First-principles data

- PdCu2Be6 (space group R-3m), neutral Be vacancy: r2SCAN+rVV10 change of the net moment by a vacancy 0.00 μB
- NaGaH3 (space group P2_1/c), V_Ga (q = 0): DFT (r2SCAN) change of the net moment by a vacancy 1 μB
- Mo2N (space group C2/m), V_N (q = 0): DFT (r2SCAN) change of the net moment by a vacancy 0.00 μB
- Ir15Ga16 (space group Cmmm), V_Ir (q = 0): DFT (r2SCAN) change of the net moment by a vacancy 0.00 μB
- NiRu3Sb8 (space group P2/m), neutral Ni vacancy: DFT (r2SCAN) change of the net moment by a vacancy -1.97 μB
- Sc4SiS2 (space group Cmcm), V_S (q = 0): DFT (r2SCAN) change of the net moment by a vacancy 0.70 μB
- Ni3Pt2 (space group P-1), V_Pt (q = 0): DFT (r2SCAN) change of the net moment by a vacancy -0.42 μB
- ThHf2N4 (space group Pnma), V_N (q = 0): DFT (r2SCAN) change of the net moment by a vacancy 0.00 μB
- TaNi2Pt (space group I4/mmm), V_Ni (q = 0): DFT (r2SCAN) change of the net moment by a vacancy 0.00 μB
- Tm12SbTe20 (space group P2/m), V_Te (q = 0): r2SCAN+rVV10 (remark: 4f moments left out) change of the net moment by a vacancy 0.00 μB
- Mg6Pt5Zn (space group P2/m), neutral Pt vacancy: DFT (r2SCAN) change of the net moment by a vacancy 0.00 μB
- La2Sn2O7 (space group Fd-3m), neutral O vacancy: DFT (r2SCAN) change of the net moment by a vacancy 0.00 μB
- La4CuAl3O12 (space group C2/c), V_O (q = 0): DFT (r2SCAN) change of the net moment by a vacancy 0.00 μB
- delafossite CuAlO2 (space group R-3m), V_Cu (q = 0): DFT (r2SCAN) change of the net moment by a vacancy 0.00 μB
- K5Li5Tl2Ba5Zn6GeF36 (space group Cm), neutral Zn vacancy: DFT (r2SCAN) change of the net moment by a vacancy 0.00 μB
- Mg3MnO4 (space group I4/mmm), V_O (q = 0): r2SCAN+U change of the net moment by a vacancy 0.00 μB
- CaAs2O6 (space group P-31m), neutral O vacancy: hybrid DFT (HSE06) change of the net moment by a vacancy 0.00 μB
- orthorhombic SrHfO3 (space group Pnma), V_O (q = 0): DFT (r2SCAN) change of the net moment by a vacancy 0.00 μB
- Rb2MgZn2Si2H10 (space group C2/c), V_Zn (q = 0): DFT (r2SCAN) change of the net moment by a vacancy 0.00 μB
- Cs5As3O10 (space group P4_12_12), V_O (q = 0): DFT (r2SCAN) change of the net moment by a vacancy 0.00 μB
- AlVO4 (space group P-1), neutral O vacancy: r2SCAN+U change of the net moment by a vacancy 2 μB
- Fe2C7O7S2 (space group Pnma), V_O (q = 0): r2SCAN+rVV10 change of the net moment by a vacancy 0.00 μB
- V3(PO4)2 (space group Pmna), v_V (q = 0): r2SCAN+U change of the net moment by a vacancy 1.76 μB
- Al7Sb5Te3 (space group R3m), V_Al (q = 0): r2SCAN+rVV10 change of the net moment by a vacancy 0.00 μB
- monoclinic ZrO2 (space group P2_1/c), V_Zr (q = 0): DFT (r2SCAN) change of the net moment by a vacancy 0.00 μB
- SmAgTe2 (space group P2_1/c), V_Te (q = 0): r2SCAN+rVV10 (remark: 4f moments left out) change of the net moment by a vacancy 0.00 μB
- K3YIr6O19 (space group R3), V_O (q = 0): DFT (r2SCAN) change of the net moment by a vacancy 0.01 μB
- Sc3NiPt2 (space group P-3m1), neutral Ni vacancy: DFT (r2SCAN) change of the net moment by a vacancy 0.00 μB
- Li3GeS (space group R-3m), V_S (q = 0): r2SCAN+rVV10 change of the net moment by a vacancy 0.00 μB
- LiSc5Hf2(AsO4)8 (space group I-42m), V_O (q = 0): DFT (r2SCAN) change of the net moment by a vacancy 0.00 μB
- NiGa2 (space group I4/mmm), V_Ni (q = 0): DFT (r2SCAN) change of the net moment by a vacancy 0.00 μB
- TlCa2NbO6 (space group P2_1/c), V_O (q = 0): DFT-PBEsol change of the net moment by a vacancy 0.00 μB